Crystal  Space group  Case  Theory  Remark  Result
amorphous In-Ga-Zn-O (In:Ga:Zn = 4:1:1)  -  O atom (bonded to 2 In and 1 Ga; 2.96 Å from the defect) at interstitial H (charge -1; as a hydroxyl; nearest metals Zn at 2.4 Å, In at 2.5 Å, Zn at 2.7 Å, In at 2.8 Å and In at 3.0 Å)  HSE06 on r2SCAN geometries  such values missed their lab check; a learned potential made the glass; it may ionize in a larger cell; metals trap two of the electrons, and in HSE06 such forms are almost never as stable as charge +1  quadrupole coupling C_Q of ¹⁷O 5.13 MHz
hydroxylated rutile SnO2(110) at terminal and bridging OH coverages of 4.7 and 4.7 per nm²  -  reaction O-In(acac)2* + H2O → O-In(OH)(acac)* + Hacac (co-reactant's ligand exchange; following O-H* + In(acac)3 → O-In(acac)2* + Hacac; the grafted In is bonded to one O and one OH of the surface), 1.29 nm² cell  HSE06-D3(BJ)//r2SCAN+rVV10  r2SCAN+rVV10 missed its lab check on barriers; a higher saddle may lie on the way; sensitive to the slab's thickness  activation barrier (from the adsorbed state) 0.66 eV; transition-state energy (relative to the separated reactants) -0.08 eV
wurtzite AlN  P63mc  Zr on Al's site, charge +1  r2SCAN + T-matrix  not checked against measurements; the defect's scattering is probably a little low; a charged defect's resonance can depend on the cell's size  lowest resonant phonon-scattering frequency (sharp or broad, from the scattering phase shifts) 4.1 THz
theta-Al2O3  C2/m  Hf on Al's site next to a vacancy of Al, charge 0, spin 1, on the Al site with 4 O at a mean 1.77 Å and the Al site with 4 O at a mean 1.77 Å, about Cs symmetry, nucleus: Al with 4 O at 1.75 to 1.79 Å, 3.17 Å from the atom with the most spin, mean of 2 alike  HSE06  the ground state is unsure; the isotropic part lacks core polarization  principal ²⁷Al hyperfine value (smallest in size) -1.26 MHz; principal ²⁷Al hyperfine value (middle in size) -1.87 MHz; principal ²⁷Al hyperfine value (largest in size) -2.15 MHz
bare Al(111)  -  surface Al atom (bonded to 9 Al, and to O of the adsorbate; 0.2 Å above the adsorbate-free surface's top heavy atom; one of 2 alike) beside intact adsorbed hexafluoroacetylacetone (enol), coverage 0.91 per nm²  RPBE ΔSCF on r2SCAN+rVV10 geometries  its lab check passed, but had no case like this  core-level Al 2p3/2 binding energy (from the Fermi level, calibrated to one measured line) 72.98 eV; core-level Al 2p3/2 binding-energy shift (relative to the substrate's own line) 0.34 eV
scission of surface-bound Zn(C2H5)2 into surface-bound Zn(C2H5) and C2H5 on Mo(110) predosed with Cl to 8.0 atoms/nm²  -  1.12 nm² cell  harmonic transition-state theory on rev-vdW-DF2  this method missed its lab check on clean surfaces' barriers; the saddle has no imaginary mode on a rigid slab; the layer rearranges into a higher form than its reference, and a lower one may exist; may be too fast, as any rise to the separated fragments isn't counted  log10 of the reaction probability per collision from the gas (300 °C, if the layer doesn't block it) -3.3
MgO  -  Na incorporated on the Mg sublattice complexed with N incorporated on the O sublattice, charge 0, spin 1, about C2v symmetry, nucleus: Mg with 5 O at 2.02 to 2.12 Å and 1 N at 2.22 Å, 2.22 Å from the atom with the most spin, mean of 4 alike  PBEsol on HSE06 geometries  -  quadrupole coupling eQVzz/h of ²⁵Mg 0.20 MHz; net spin on the atom (in its Voronoi cell) 0.006 electrons
SiO2 (amorphous, OH coverage 4.1 nm⁻²)  -  reaction O-H* + (O)2Ta(NMe2)3* → (O)3Ta(NMe2)2* + HNMe2 (later ligand exchange; following O-H* + Ta(NMe2)5 → O-Ta(NMe2)4* + HNMe2 and then O-H* + O-Ta(NMe2)4* → (O)2Ta(NMe2)3* + HNMe2; the grafted Ta is bonded to two O of the surface), 1.45 nm² cell  r2SCAN+rVV10  one patch of a glass that a learned potential made  highest occupied level of the slab (before the step, relative to vacuum) -5.45 eV; lowest unoccupied level of the slab (before the step, relative to vacuum) -1.56 eV; change in the cell's outward dipole (at the transition state, from the surface before the step) 0.10 e Å